Computed values

Formula	Symmetry	Functional	Result	lab value
CoScS	Pnma	DFT (r2SCAN)	mass density 5.77 g/cc; formation energy with respect to competing phases 394 meV atom⁻¹; cohesive energy per atom 4.92 eV/atom; D(EF) 0.05 per eV per atom	-
FeO	No. 115	r2SCAN+U	mass density 4.87 g/cc; formation energy with respect to competing phases 78 meV atom⁻¹	FeO (cubic, Fm-3m): density 5700 kg/m³ (298 K)
AlLi5Si2	No. 59	DFT (PBE)	mass density 1.50 g/cc; cohesive energy per atom 2.83 eV/atom; D(EF) 0.10 per eV per atom	-
CaH3N	No. 19	DFT (r2SCAN)	mass density 1.72 g/cc; formation energy with respect to competing phases 51 meV atom⁻¹; cohesive energy per atom 3.40 eV/atom	-
MnCa4O5	No. 129	r2SCAN+U	mass density 3.70 g/cc; formation energy with respect to competing phases 13 meV atom⁻¹	-
CaWMoO7	P1	DFT (r2SCAN)	mass density 5.42 g/cc; formation energy with respect to competing phases 55 meV atom⁻¹; cohesive energy per atom 6.08 eV/atom	-
PaZrIr6	P4/mmm	DFT (r2SCAN)	mass density 19.01 g/cc; cohesive energy per atom 7.70 eV/atom; D(EF) 0.476 per eV per atom	-
δ-ZnCl2	-	r2SCAN+rVV10	mass density 3.12 g/cc; formation energy with respect to competing phases -736 meV atom⁻¹; cohesive energy per atom 2.86 eV/atom	density 2.98 g/cm³ (δ, calculated from lattice parameters); ZnCl2 (phase not stated): cohesive energy 188.6 kcal/mol, or 2.726 eV per atom (experimental atomization energy per formula unit)
CoNi4O8	No. 12	r2SCAN+U	mass density 5.23 g/cc; formation energy with respect to competing phases 65 meV atom⁻¹	-
BiBa2TlO6	No. 148	DFT (r2SCAN)	mass density 8.20 g/cc; cohesive energy per atom 4.41 eV/atom	-
SnKAs	No. 186	DFT (PBE)	mass density 3.95 g/cc; cohesive energy per atom 2.74 eV/atom	-
MnBeZn2Te4	No. 121	r2SCAN+rVV10	mass density 5.36 g/cc; formation energy with respect to competing phases 20 meV atom⁻¹; cohesive energy per atom 3.09 eV/atom	-